| compound | case | functional | remark | adsorption energy relative to that on the clean surface (positive = destabilized) [eV] |
|---|---|---|---|---|
| HCOOH adsorbed on Mo(110) precovered with 2.9 (CH3)3CN per nm² | 1.75 nm² cell | r²SCAN+rVV10//rev-vdW-DF2 | the same calculation in rev-vdW-DF2 missed its lab check on clean surfaces; the clean surface's cell may differ in width | 0.38 |
| CH3OH adsorbed on Ru(0001) precovered with 2.9 tmm per nm² | 1.02 nm² cell, tmm: trimethylenemethane | optB88-vdW//rev-vdW-DF2 | the same calculation in rev-vdW-DF2 missed its lab check on clean surfaces; it binds differently on the clean surface | 0.45 |